Task: estimate the PBEsol result for NbTiCN [P2/m].
Answer: Nb-site bond length averaged over the 6 nearest neighbours 2.197 angstrom

Task: estimate the r²SCAN+D3(BJ) result for monoclinic Mg₂Nb₂IBr₇ [Cm].
Answer: Nb-site bond length averaged over the 6 nearest neighbours 2.730 angstrom